| Crystal | System | Theory | Remark | Result |
|---|---|---|---|---|
| CCO(ads) on CHC-precovered Rh(211) with a CHC areal density of 3.7 × 10^14 cm⁻² | slab area 1.07 × 10⁻¹⁴ cm² per cell | r²SCAN+rVV10//rev-vdW-DF2 | the same calculation in rev-vdW-DF2 missed its lab check on clean surfaces; the slab's lower magnetic state isn't used | formation energy (against CH4(g), H2O(g) and H2(g)) 3.21 eV; change in adsorption energy from the clean surface (positive if weaker) 0.49 eV |
| monoclinic zirconium(IV) oxide | C–Ta defect pair (C_O–Ta_Zr), charge-state-specific ground-state geometry | DFT (r2SCAN) | not checked against measurements | lowest principal value of the elastic dipole (positive if it expands the crystal) (charge -1, Fermi level at the valence band top) -1.9 eV; middle principal value of the elastic dipole (positive if it expands the crystal) (charge -1, Fermi level at the valence band top) 1.6 eV; highest principal value of the elastic dipole (positive if it expands the crystal) (charge -1, Fermi level at the valence band top) 5.0 eV |
| interstitial O near a-SiO2 on a-InGaZnO4, model 2 | 6.3 Å into the amorphous InGaZnO4 from interface 2, bonded to 1 Ga + 1 In + 1 Zn at charge +2, bonded to 1 Ga + 1 In + 1 Zn at charge -2, Fermi level at the VBM of amorphous InGaZnO4, against O2 molecules | HISS | one site in one model; the defect moves or rebonds away from this site; its depth differs with its charge; not checked against measurements | formation energy (charge -1) 3.78 eV |
| sapphire (aluminum(III) oxide) | C–F defect pair (C_O–F_O), charge +1, spin 1, about C1 symmetry, nucleus: Al with 5 O at 1.85 to 1.99 Å and 1 C at 1.97 Å, 1.97 Å from the atom with the most spin | DD-PBE0 on HSE06 geometries | the ground state is unsure; the isotropic part lacks core polarization | isotropic ²⁷Al hyperfine coupling a 12.7 MHz; axial ²⁷Al hyperfine coupling b (A∥ = a + 2b) 4.33 MHz |